First-principles data

Cd4ZnSe5 (space group R-3m), on the lattice of Mg4ZnSe5; LDA; calculated VBM–CBM gap 0.00 eV
tetragonal Ba<sub>2</sub>Lu<sub>2</sub>O<sub>5</sub> (space group P4/mmm, No. 123), -3% biaxial strain in the (001) plane; HSE06; calculated VBM–CBM gap 3.43 eV
HfTi4S10 (space group C2/m), -0.8% biaxial strain in the (001) plane; PBEsol0; calculated VBM–CBM gap 1.32 eV
tetragonal HfZr<sub>4</sub>Cu (space group P4/mmm, No. 123); SOGGA; calculated VBM–CBM gap 0.00 eV